DFT results

Within MACE-MPA-0 (machine-learned potential), rock-salt CaO(001) surface [Fm-3m, no. 225] (14.5 Å thick film) is found to have an E_surf of 0.68 J m⁻². As measured, CaO (Fm-3m) has a mean surface energy of 1.31 J/m² (298 K, surface enthalpy).
Within r²SCAN, orthorhombic ScIn2N3(100) surface [Cmc21, no. 36] (16.0 Å thick film) is found to have an E_surf of 1.53 J m⁻².
Within DFT-LDA, NiAs-type NiBi(10-10) surface [P63/mmc, no. 194] (14.5 Å thick film) is found to have an E_surf of 1.09 J m⁻².
tetragonal CdZn2S3(100) surface [I-4m2, no. 119] (7.9 Å thick film) was studied in PBE+rVV10L (remark: doubtful: it includes the strain energy of another functional's geometry), where its E_surf equals 0.51 J m⁻².
The (111) face of strontiofluorite (SrF2) (13.2 Å thick film) was studied in GGA-PBEsol, where its E_surf equals 0.38 J m⁻². Experiment gives it a surface energy of 0.42 J/m² (single crystal, (111) face, cleavage).
The (001) surface of AuSb2 [Pa-3] (6.7 Å film) was studied in GGA-PBEsol, where its E_surf equals 0.55 J m⁻².
A-type Sc2O3(0001) surface (11.1 Å thick film) was studied in PET-OMat-S+D3(BJ) (machine-learned potential), where its E_surf equals 0.83 J m⁻².
Within GGA-PBEsol, orthorhombic BaI2(001) surface [Pnma, no. 62] (15.9 Å thick film) is found to have an E_surf of 0.25 J m⁻².
Within MACE-MPA-0 (machine-learned potential), the (100) surface of Ag3Al4 [C2/m] (11.4 Å film) is found to have an E_surf of 0.83 J m⁻².
Within r²SCAN, hexagonal ordered Sr0.5Ca0.5Mg2(10-10) surface [P63mc, no. 186] (11.0 Å thick film) (remark: doubtful: it includes the strain energy of another functional's geometry) is found to have an E_surf of 0.62 J m⁻².
hexagonal Co2PBr(11-20) surface [P-6m2, no. 187] (9.6 Å thick film) was studied in DFT-LDA (remark: doubtful: it includes the strain energy of another functional's geometry), where its E_surf equals 0.88 J m⁻².
rhombohedral CuAl3(11-20) surface [R-3m, no. 166] (4.3 Å thick film) was studied in EAM (force field), where its E_surf equals 1.23 J m⁻².
Within MACE-MPA-0 (machine-learned potential), the (11-20) surface of CdHgAsI [R3m] (4.4 Å film) is found to have an E_surf of 0.03 J m⁻².
Within MACE-MPA-0 (machine-learned potential), orthorhombic ordered Mg0.5Zn0.5O(100) surface [Pmmn, no. 59] (7.6 Å thick film) is found to have an E_surf of 1.71 J m⁻².
tetragonal HfWTe8(100) surface [P422, no. 89] (19.4 Å thick film) was studied in PW91 (remark: doubtful: it includes the strain energy of another functional's geometry), where its E_surf equals 0.11 J m⁻².
hexagonal SrCuSb(11-20) surface [P63/mmc, no. 194] (8.9 Å thick film) was studied in PET-OMAD-S (machine-learned potential), where its E_surf equals 0.85 J m⁻².